compound	symmetry	case	functional	result
(001) Ni$_{5}$S$_{2}$Si surface	No. 139	-	r²SCAN	surface energy per unit area 0.07 J/m^2
Mn4FeGa	Cmmm	-	r²SCAN	average surface energy of the equilibrium crystal shape 1.787 J/m^2; Wulff shape flatness 1; elongation of the equilibrium morphology 1.04; Wadell sphericity of the Wulff polyhedron 0.95; E$_{f}$ of a 5 nm nanoparticle 0.073 eV/atom
Cu$_{16}$Mo$_{7}$O$_{32}$Os	No. 1	-	r²SCAN	heat of formation -1.30 eV/atom
wolframite InTaO4	P2/c	neutral O vacancy	r²SCAN+rVV10	total magnetic moment change ΔM upon vacancy formation 0.00 μB